Calculations on a sheet of InGaSSe (two layers, parallel, Se over S) with HSE06+D3(BJ) yield a calculated minimum direct band gap of 2.290 eV.
Calculations on TaTiNb2C2 (P3m1) (2 + 2 superlattice) with vdW-DF-cx (remark: doubtful: it includes the strain energy of another functional's geometry) yield a formation energy per atom of -0.63 eV atom⁻¹.
With PBE+D3(BJ), we obtain for a two-dimensional structure of MoSTe (double layer, interlayer rotation 180°, Te at the Mo top site) an a-axis lattice constant of 3.317 Å, an average nearest-neighbour interatomic distance of 2.516 Å, a vertical distance between the top and bottom atoms of 9.825 Å and a centre-to-centre interlayer spacing of 6.435 Å.
With r²SCAN+rVV10, we obtain for MoGeSi (I4mm) a DOS within ~0.4 eV of E_F of 0.129 states/eV per atom.
With PBEsol, we obtain for Fe2MnCoB4 (Pm, monoclinic) (superlattice period 1 + 1) a magnetic moment of 0.54 μ_B/atom.
With SevenNet-0 (machine-learned potential), we obtain for B2 LiMg a bulk modulus K of 28 GPa.
Calculations on CrFeCN (P-6m2, hexagonal) (superlattice period 3 + 3) with BLYP yield a DOS within ~0.4 eV of E_F of 0.779 states/eV per atom, a spin polarisation of the electronic states near the Fermi level of 5.28 % and a max. atomic spin moment m_s of 2.130 Bohr magnetons.
With HSE06, we obtain for a two-dimensional structure of BiSbSeTe2 (remark: doubtful) a CBM depth below vacuum of 4.23 eV.
With PBE, we obtain for CoPtCu2 (P4mm, tetragonal) a formation energy per atom of -0.01 eV atom⁻¹.
Calculations on Li2CuHgSb2 (P3m1, trigonal) (superlattice period 4 + 4) with PBEsol yield a formation energy per atom of -0.28 eV atom⁻¹.
Calculations on Co2Pd2Si3Ge (Pm, monoclinic) with PBE yield a mean separation ⟨d⟩ between palladium and its 10 closest neighbors of 2.621 Å.
With PBEsol, we obtain for TaNbAsP (Imm2) a DOS within ~0.4 eV of E_F of 0.238 states/eV per atom.
With PET-OMat-S (machine-learned potential), we obtain for Sn2Pb2S2SeTe (Pm, monoclinic) (superlattice period 2 + 2) a polycrystalline shear modulus in the Voigt-Reuss-Hill approximation of 11.53 GPa, an aggregate Young's modulus Y (VRH) of 30.28 GPa, an ω_max(Γ) of the simulation cell of 226.8 1/cm, a ν_H of 0.313, a longitudinal sound speed in the polycrystalline material of 2.598 km/s and a transverse sound velocity v_t of the polycrystalline aggregate of 1.356 km/s.
Calculations on TaWS4 (P-6m2, hexagonal) with LDA (remark: doubtful: it includes the strain energy of another functional's geometry) yield a formation energy per atom of -1.10 eV atom⁻¹.
Calculations on CdHgZnS3 (P3m1, trigonal) with PBE yield a V/N of 24.5 Å^3/atom.
With PBEsol+D3, we obtain for a two-dimensional structure of cadmium dichloride (2L, θ = 0°, Cl aligned over a deeper Cl atom) an E_vac − E_VBM of 8.04 eV.
Calculations on BaSrZrTiO6 (Pm, monoclinic) (superlattice period 1 + 1) with PBEsol (remark: doubtful) yield an orientationally averaged effective hole mass (harmonic average) of 1.343 mₑ.
With r2SCAN, we obtain for TiGaAl2Sb2As2 (Pmm2, orthorhombic) (superlattice period 4 + 4) a magnetic moment of 0.12 μ_B/atom.
With r2SCAN, we obtain for zinc-blende AlAs (F-43m) a calculated band-gap energy of 1.81 eV. When AlAs (F-43m) is measured, the band gap is 2.17 eV (indirect, approximate).
Calculations on a two-dimensional structure of BiAsSe2Te with HSEsol yield a calculated band-gap energy of 1.25 eV.
With SevenNet-l3i5 (machine-learned potential), we obtain for HfNbVTiSi8 (Amm2, orthorhombic) (superlattice period 2 + 2) a V/N of 14.8 Å^3/atom.
Calculations on a two-dimensional structure of bismuth sulphide (parallel-stacked bilayer, S on top of Bi) with PBE+D3(BJ) yield a calculated band-gap energy of 0.84 eV.
Calculations on PdNiGeSi (Pm, monoclinic) with LDA (remark: doubtful: it includes the strain energy of another functional's geometry) yield a formation energy per atom of -0.49 eV atom⁻¹.
With PBE, we obtain for Ti6BSi2 (P-62m, hexagonal) a DOS within ~0.4 eV of E_F of 0.720 states/eV per atom.
Calculations on SnGeSSe (Pm, monoclinic) with GW (G₀W₀@PBE) yield a calculated band-gap energy of 0.85 eV.
With PBE, we obtain for HfZrN2 (C2/m, monoclinic) a mean separation ⟨d⟩ between hafnium and its 6 closest neighbors of 2.269 Å.
With HSE06, we obtain for a two-dimensional structure of zinc aluminum sulfide (180°-twisted bilayer, S-on-S stacking) a calculated band-gap energy of 0.00 eV.
With LDA, we obtain for a two-dimensional structure of MoSeTe (double layer, interlayer rotation 180°, Te at the Mo top site) (remark: doubtful) a CBM depth below vacuum of 4.97 eV.
With PET-OMAD-S (machine-learned potential), we obtain for Au2CuPdIn3Sn (Pm, monoclinic) (superlattice period 2 + 2) a V/N of 19.2 Å^3/atom.
With LDA, we obtain for a two-dimensional structure of Bi2SeTe2 (parallel-stacked bilayer, Te on top of Se) an interlayer binding energy E_b of the two sheets of 0.114 J/m^2.
Calculations on Ru2RhNiAl4 (Pmm2, orthorhombic) with WC (remark: doubtful: it includes the strain energy of another functional's geometry) yield a formation energy per atom of -0.79 eV atom⁻¹.
Calculations on CdMg3Se2S2 (Pm, monoclinic) (superlattice period 2 + 2) with WC yield an average electron effective mass of 0.19 mₑ.